Simulation summary

* TcTlCsFCl₅ (space group Imm2, No. 44): SCAN+rVV10 electronic DOS in a window of about ±0.4 eV centered on the Fermi energy 0.880 states/eV per atom
* TaMo3Se6Te2 (space group Cm), +1% uniaxial strain along [100]: r2SCAN+D3(BJ) electronic DOS in a window of about ±0.4 eV centered on the Fermi energy 0.372 states/eV per atom, strain energy E_s 0.291 meV/atom, uniaxial stress (+ tensile, − compressive) 0.420 GPa
* In₄AgNi₃ (space group P4/mmm, No. 123), P4/mmm order with 33% unlike pairs: LAK electronic DOS in a window of about ±0.4 eV centered on the Fermi energy 0.404 states/eV per atom
* Pd₄Ru₃Fe₈Mn (space group P4mm, No. 99): DFT (PBEsol) (remark: doubtful) electronic DOS in a window of about ±0.4 eV centered on the Fermi energy 1.081 states/eV per atom, spin polarization near the Fermi level -12.87 %, G_VRH 117.6 GPa, E_VRH 293.3 GPa, second-order elastic constant C11 407.8 GPa, second-order elastic constant C12 41.20 GPa
* VTiHf₂O₈ (space group Pmm2, No. 25), +0.8% uniaxial strain along [010]: DFT (PBEsol) electronic DOS in a window of about ±0.4 eV centered on the Fermi energy 0.249 states/eV per atom, spin polarization near the Fermi level 82.04 %, largest single-site spin moment (m_max) 0.906 Bohr magnetons, strain energy E_s 0.560 meV/atom, uniaxial stress (+ tensile, − compressive) 1.905 GPa
* GaRu₃Ge₂ (space group P6/mmm, No. 191), P6/mmm order with 60% unlike pairs: SCAN+rVV10 electronic DOS in a window of about ±0.4 eV centered on the Fermi energy 0.960 states/eV per atom
* NpCuTe2 (space group P21/c): DFT (PBEsol) electronic DOS in a window of about ±0.4 eV centered on the Fermi energy 1.679 states/eV per atom, spin polarization near the Fermi level 97.81 %, largest single-site spin moment (m_max) 3.895 Bohr magnetons
* AlNi₅Fe (space group P4/mmm, No. 123): DFT-LDA (remark: not the ground state) electronic DOS in a window of about ±0.4 eV centered on the Fermi energy 1.187 states/eV per atom, largest single-site spin moment (m_max) 2.617 Bohr magnetons
* AlZnMg₂ (space group Pm, No. 6): r2SCAN meta-GGA electronic DOS in a window of about ±0.4 eV centered on the Fermi energy 0.320 states/eV per atom
* W3TiS8 (space group P-6m2): HSE06+D3(BJ) electronic DOS in a window of about ±0.4 eV centered on the Fermi energy 0.091 states/eV per atom
* Ir₆TaHf₂Sc₃ (space group Cmmm, No. 65): HSE06 hybrid DFT electronic DOS in a window of about ±0.4 eV centered on the Fermi energy 0.447 states/eV per atom
* Ru3PtPdNi7 (space group Fmmm): DFT (PBEsol) electronic DOS in a window of about ±0.4 eV centered on the Fermi energy 1.723 states/eV per atom
* NpGe₃ (space group P4/mmm, No. 123): BEEF-vdW electronic DOS in a window of about ±0.4 eV centered on the Fermi energy 1.366 states/eV per atom, largest single-site spin moment (m_max) 3.585 Bohr magnetons
* LaCoInGaBi (space group P-1), Pmmm order: BEEF-vdW electronic DOS in a window of about ±0.4 eV centered on the Fermi energy 0.612 states/eV per atom
* Ni₃PdTi₂HfP₄ (space group Pm, No. 6), -2% biaxial strain in the (001) plane: MGGAC electronic DOS in a window of about ±0.4 eV centered on the Fermi energy 0.314 states/eV per atom
* Mg₃AuRh₄ (space group I4₁/amd, No. 141), at 10 GPa: DFT-LDA electronic DOS in a window of about ±0.4 eV centered on the Fermi energy 0.808 states/eV per atom
* LaFeO3 (space group R-3c), spins 90° spiral: DFT (PBEsol) electronic DOS in a window of about ±0.4 eV centered on the Fermi energy 0.648 states/eV per atom, energy difference E − E(ferromagnetic start) 102.8 meV per Fe atom
* Bi₂RuO₆ (space group C2/m, No. 12), -0.8% biaxial strain in the (100) plane: r2SCAN meta-GGA electronic DOS in a window of about ±0.4 eV centered on the Fermi energy 0.296 states/eV per atom, strain energy E_s 1.432 meV/atom, mean in-plane normal stress in the tension-positive convention -2.003 GPa
* Hf₃O (space group P3̄1c, No. 163): r2SCAN meta-GGA electronic DOS in a window of about ±0.4 eV centered on the Fermi energy 0.376 states/eV per atom
* Al₈N₂P₄SbAs (space group Amm2, No. 38): DFT-LDA electronic DOS in a window of about ±0.4 eV centered on the Fermi energy 0.058 states/eV per atom
* Sn6AlGa2N3 (space group C2/m): r2SCAN meta-GGA electronic DOS in a window of about ±0.4 eV centered on the Fermi energy 0.311 states/eV per atom
* Co₂IrZr₃ (space group P3̄m1, No. 164): r2SCAN meta-GGA electronic DOS in a window of about ±0.4 eV centered on the Fermi energy 0.538 states/eV per atom, spin polarization near the Fermi level 46.49 %, largest single-site spin moment (m_max) 1.598 Bohr magnetons
* SnMo₂ZrSe₈ (space group P2/m, No. 10): r2SCAN meta-GGA electronic DOS in a window of about ±0.4 eV centered on the Fermi energy 0.413 states/eV per atom
* MnCsC₃N₃ (space group Fm3̄m, No. 225), -1.5% uniaxial strain along [111]: OFR2 electronic DOS in a window of about ±0.4 eV centered on the Fermi energy 0.225 states/eV per atom, spin polarization near the Fermi level -97.73 %, largest single-site spin moment (m_max) 1.470 Bohr magnetons